Computed values

We ran HSEsol on Rb4LiSn8TeBr19 in P1 and found that its high-frequency relative permittivity is 4.69, its lowest optical phonon frequency ω_opt(Γ) is 19 cm^-1 and its highest Γ-point phonon frequency including LO–TO splitting is 334 cm^-1.